Calculated properties

formula  symmetry  case  functional  remark  result  experiment
double perovskite Na$_{2}$LiAlH$_{6}$  -  lead on the lithium site (PbLi), 1 out of 4  PBEsol  doubtful  net μ$_{spin}$ per cell 0.405 μ_B; maximum local spin moment 0.037 μ_B  -
CoNiAl$_{2}$  P4/mmm  (110) surface, 4.1 Å thick film  PBE  -  surface formation energy 1.88 J/m²  -
BeCd$_{4}$Se$_{2}$Te$_{3}$  Cm  (010) surface, 6.5 Å thick film  PBEsol  -  ionisation energy 5.48 eV  -
WC-type molybdenum mononitride  P$\bar{6}$m2  (11$\bar{2}$0) surface, 7.2 Å thick film  PBE  -  surface formation energy 1.90 J/m²  -
ordered GeS$_{0.4}$Te$_{0.6}$  Cm  (010) surface, 8.0 Å thick film  PBEsol  doubtful  calculated E$_{g}$ (direct) 0.744 eV  -
TaWTeS$_{3}$  -  freestanding sheet  MACE-MPA-0 (machine-learned potential)  -  E$_{mix}$ (reference: TaWS$_{4}$ and TaWTe$_{4}$ sheets of the same type) -3.676 meV per atom  -
NaIn  Pm$\bar{3}$m  (110) surface, 10.7 Å thick film  LDA  doubtful: it includes the strain energy of another functional's geometry  surface formation energy 0.39 J/m²  -
In$_{3}$P$_{2}$As  Imm2  (100) surface, 4.2 Å thick film  CHGNet 0.3.0 (machine-learned potential)  -  surface formation energy 0.18 J/m²  -
PbBi2Se4  R-3m  -  HSE06  -  calculated E$_{gap}$ 0.79 eV  band gap = 0.32 eV
Si$_{3}$C  P$\bar{4}$m2  neutral interstitial silicon (Si$_{\mathrm{i}}$), 32-atom simulation cell  PBE  -  average DOS within approximately ±0.4 eV of the Fermi level 0.136 states/eV per atom  -
hexagonal close-packed nickel  -  (10$\bar{1}$0) surface, 17.2 Å thick film  PBE  -  surface formation energy 1.96 J/m²  Ni (Fm-3m): mean surface energy = 1.82 J/m²
ordered Hf$_{0.75}$Zr$_{0.25}$N  Pm$\bar{3}$m  neutral zirconium-on-hafnium antisite (ZrHf), 32-atom simulation cell, with respect to the elemental phases  PET-OMAD-S (machine-learned potential)  -  E$_{f}$ -0.14 eV  -
ferrous selenide (FeSe)  -  phosphorus on the selenium site (PSe) in a sheet, 25% P-doped  LDA  doubtful  average DOS within approximately ±0.4 eV of the Fermi level 0.879 states/eV per atom  -
B2 VMn  -  -  MACE-MPA-0 (machine-learned potential)  -  formation energy -0.32 eV atom⁻¹  -
GaAl$_{5}$As$_{6}$  Pmm2  -  PBEsol  -  calculated largest energy gap near the Fermi level 1.315 eV; calculated HOMO-LUMO gap 1.315 eV  -
In$_{6}$As$_{3}$SbP$_{2}$  P31m  (10$\bar{1}$0) surface, 6.4 Å thick film  AM05  -  ionisation energy 5.05 eV  -